Simulation summary

Y on Al's site next to a vacancy of Al in wurtzite AlN (P63mc) (charge -2, spin 1/2, about Cs symmetry, nucleus: N with 3 Al at 1.86 Å, with the most spin) was studied in PBEsol on HSE06 geometries, where its isotropic ¹⁴N hfcc equals 18.0 MHz, its ¹⁴N dipolar HFCC A_dip (A∥ = A_iso + 2A_dip) equals 29.6 MHz, its e²Qq/h (¹⁴N) equals 4.02 MHz and its atomic spin population (Voronoi partitioning) equals 0.637 electrons. Nb(Ga) in GaN (charge +1, spin 1/2, about C1 symmetry, nucleus: N with 3 Ga at 1.97 to 1.98 Å and 1 Nb at 2.05 Å, 2.05 Å from the atom with the most spin) was studied in r²SCAN on HSE06 geometries (remark: in a test radical the isotropic part was over 25% off the all-electron value), where its isotropic ¹⁴N hfcc equals -0.62 MHz and its ¹⁴N dipolar HFCC A_dip (A∥ = A_iso + 2A_dip) equals 1.65 MHz.